Calculations on cubic CoAl (100) on a B1 MgO (100) substrate with r²SCAN+rVV10 with HSE06 band edges (remark: this method failed a lab check: a barrier's change between two metals on one substrate) yield an n-type Schottky barrier of 2.29 eV and a p-type Schottky barrier of 4.40 eV.
With r²SCAN+rVV10 with HSE06 band edges, we obtain for I41/amd Sn(110) on Fm-3m ZrO2(111) (remark: this method failed a lab check: a barrier's change between two metals on one substrate) an n-type Schottky barrier of 1.50 eV and a p-type Schottky barrier of 3.49 eV.
Calculations on the TiSe$_2$/single-layer MoSSe (S side down) junction with r²SCAN+rVV10 with HSE06 band edges (remark: this method failed a lab check: a barrier's change between two contacts, against spectra) yield an n-type Schottky barrier of 1.02 eV and a p-type Schottky barrier of 0.925 eV.
Calculations on Ta on InAlAs2(110) with r²SCAN with HSE06 band edges (remark: this method failed a lab check: a barrier's change between two contacts on one III–V crystal; this method failed a lab check: a barrier's change between two nitrides or other such compounds on Si or Ge) yield an n-type Schottky barrier of 0.661 eV and a p-type Schottky barrier of 0.699 eV.
With r²SCAN+rVV10 with HSE06 band edges, we obtain for monoclinic MoO$_2$ (010) on a tetragonal BaHfN$_2$ (001) substrate (remark: this method failed a lab check: a barrier's change between two metals on one substrate) an n-type Schottky barrier of 1.80 eV and a p-type Schottky barrier of 0.338 eV.
Calculations on W (110)/rutile-type MgF$_2$ (100) with r²SCAN+rVV10 with HSE06 band edges yield an n-type Schottky barrier of 2.81 eV.
Calculations on Fm-3m Co(100) on I-42m Ag2BaGeS4(001) with r²SCAN+rVV10 with HSE06 band edges (remark: this method failed a lab check: a barrier's change between two metals on one substrate) yield an n-type Schottky barrier of 1.00 eV and a p-type Schottky barrier of 0.622 eV.
With r²SCAN+rVV10 with HSE06 band edges, we obtain for P42/mnm RuO2(101) on P-3m1 Nd2O2Se(0001) (remark: this method failed a lab check: a barrier's change between two metals on one substrate; 4f levels left out) an n-type Schottky barrier of 2.29 eV and a p-type Schottky barrier of 0.690 eV.
With r²SCAN+rVV10 with HSE06 band edges, we obtain for TiAl (101)/Mg-terminated cubic perovskite-type KMgF$_3$ (001) an n-type Schottky barrier of 3.52 eV.
With r²SCAN+rVV10 with HSE06 band edges, we obtain for Ir (111)/rhombohedral perovskite-type LaAlO$_3$ (10$\bar{1}$4) an n-type Schottky barrier of 2.10 eV.
With r²SCAN+rVV10 with HSE06 band edges, we obtain for hexagonal Nd (0001) on a rhombohedral RbTmS$_2$ (10$\bar{1}$4) substrate (remark: this method failed a lab check: a barrier's change between two metals on one substrate; 4f levels left out) an n-type Schottky barrier of 0.275 eV and a p-type Schottky barrier of 2.91 eV.
Calculations on Ag (001)/Zr-terminated orthorhombic perovskite-type CaZrO$_3$ (010) with r²SCAN+rVV10 with HSE06 band edges yield an n-type Schottky barrier of 2.18 eV.
With r²SCAN+rVV10 with HSE06 band edges, we obtain for Fm-3m Pd(100) on P-4m2 AlInAs2(001) [zincblende (100)] (remark: this method failed a lab check: a barrier's change between two metals on one substrate) an n-type Schottky barrier of 0.568 eV and a p-type Schottky barrier of 0.830 eV.
Calculations on tetragonal CuAl$_2$ (101) on a tetragonal MgF$_2$ (100) substrate with r²SCAN+rVV10 with HSE06 band edges (remark: this method failed a lab check: a barrier's change between two metals on one substrate) yield an n-type Schottky barrier of 2.33 eV and a p-type Schottky barrier of 7.30 eV.
Calculations on Fm-3m Al(111) on Pm-3m Ca3BiN(110), fit 2 with r²SCAN+rVV10 with HSE06 band edges (remark: this method failed a lab check: a barrier's change between two metals on one substrate) yield an n-type Schottky barrier of 1.06 eV.
With r²SCAN+rVV10 with HSE06 band edges, we obtain for hexagonal VB$_2$ (10$\bar{1}$2) on a monoclinic YTaO$_4$ (11$\bar{1}$) substrate, fit 2 (remark: this method failed a lab check: a barrier's change between two metals on one substrate) an n-type Schottky barrier of 1.55 eV and a p-type Schottky barrier of 4.08 eV.
Calculations on TiSi$_2$ on CdSe (000$\bar{1}$) with r²SCAN with HSE06 band edges (remark: this method failed a lab check: a barrier's change between two contacts on one III–V crystal; this method failed a lab check: a barrier's change between two nitrides or other such compounds on Si or Ge) yield an n-type Schottky barrier of 0.210 eV and a p-type Schottky barrier of 1.20 eV.
Calculations on 3C-Ag (110) on an orthorhombic BaCu$_2$S$_2$ (101) substrate with r²SCAN+rVV10 with HSE06 band edges (remark: this method failed a lab check: a barrier's change between two metals on one substrate) yield an n-type Schottky barrier of 1.27 eV and a p-type Schottky barrier of 0.763 eV.
With r²SCAN+rVV10 with HSE06 band edges, we obtain for P63/mmc Ti2AlC(0001) on Imm2 SrSi6N8(010) (remark: this method failed a lab check: a barrier's change between two metals on one substrate) an n-type Schottky barrier of 1.75 eV and a p-type Schottky barrier of 2.69 eV.
With r²SCAN+rVV10 with HSE06 band edges, we obtain for face-centered cubic Al (100) on an orthorhombic SrHfO$_3$ (010) substrate (remark: this method failed a lab check: a barrier's change between two metals on one substrate) an n-type Schottky barrier of 1.42 eV and a p-type Schottky barrier of 4.32 eV.
With r²SCAN+rVV10 with HSE06 band edges, we obtain for cubic TiN (100) on a rhombohedral RbSmS$_2$ (0001) substrate (remark: this method failed a lab check: a barrier's change between two metals on one substrate; 4f levels left out) an n-type Schottky barrier of 2.77 eV and a p-type Schottky barrier of 0.317 eV.
With r²SCAN+rVV10 with HSE06 band edges, we obtain for tetragonal YB$_4$ (001) on a rhombohedral AgScO$_2$ (01$\bar{1}$2) substrate (remark: this method failed a lab check: a barrier's change between two metals on one substrate) an n-type Schottky barrier of 1.22 eV and a p-type Schottky barrier of 2.30 eV.
With r²SCAN+rVV10 with HSE06 band edges, we obtain for D03 LaMg$_3$ (110) on a cubic BeSe (110) substrate (remark: this method failed a lab check: a barrier's change between two metals on one substrate) an n-type Schottky barrier of 0.998 eV and a p-type Schottky barrier of 2.34 eV.
With r²SCAN+rVV10 with HSE06 band edges, we obtain for the HfTe$_2$/single-layer ZrS$_2$ junction (remark: this method failed a lab check: a barrier's change between two contacts, against spectra) an n-type Schottky barrier of 0.266 eV and a p-type Schottky barrier of 1.72 eV.
With r²SCAN+rVV10 with HSE06 band edges, we obtain for TiSi$_2$ (111) [Fddd] on a hexagonal AlN (10$\bar{1}$0) substrate (remark: this method failed a lab check: a barrier's change between two metals on one substrate) an n-type Schottky barrier of 2.32 eV and a p-type Schottky barrier of 3.33 eV.
With r²SCAN with HSE06 band edges, we obtain for Tb on AlGaSb$_2$ (001) (remark: this method failed a lab check: a barrier's change between two contacts on one III–V crystal; this method failed a lab check: a barrier's change between two nitrides or other such compounds on Si or Ge; 4f levels left out) an n-type Schottky barrier of -0.106 eV and a p-type Schottky barrier of 0.953 eV.
Calculations on CrB-type TaB (001) on a B1 MgO (100) substrate with r²SCAN+rVV10 with HSE06 band edges (remark: this method failed a lab check: a barrier's change between two metals on one substrate) yield an n-type Schottky barrier of 2.42 eV and a p-type Schottky barrier of 4.28 eV.
With r²SCAN+rVV10 with HSE06 band edges, we obtain for body-centered cubic Na (111) on a layered LiNbO$_2$ (0001) substrate (remark: this method failed a lab check: a barrier's change between two metals on one substrate) an n-type Schottky barrier of 1.42 eV and a p-type Schottky barrier of 0.938 eV.
With r²SCAN+rVV10 with HSE06 band edges, we obtain for Fm-3m Pt(111) on Pmc21 AlInN2(010) [wurtzite (10-10)] (remark: this method failed a lab check: a barrier's change between two metals on one substrate) an n-type Schottky barrier of 1.08 eV and a p-type Schottky barrier of 1.43 eV.
Calculations on cubic LaPb$_3$ (110) on a cubic C (110) substrate, fit 2 with r²SCAN+rVV10 with HSE06 band edges (remark: this method failed a lab check: a barrier's change between two metals on one substrate) yield an n-type Schottky barrier of 3.92 eV and a p-type Schottky barrier of 1.38 eV.
With r²SCAN+rVV10 with HSE06 band edges, we obtain for bct In (101) on an orthorhombic Si$_2$N$_2$O (010) substrate (remark: this method failed a lab check: a barrier's change between two metals on one substrate) an n-type Schottky barrier of 4.17 eV and a p-type Schottky barrier of 2.48 eV.
Calculations on CrB-type NiB (010) on a rhombohedral B$_6$P (10$\bar{1}$1) substrate with r²SCAN+rVV10 with HSE06 band edges (remark: this method failed a lab check: a barrier's change between two metals on one substrate) yield an n-type Schottky barrier of 1.82 eV and a p-type Schottky barrier of 1.38 eV.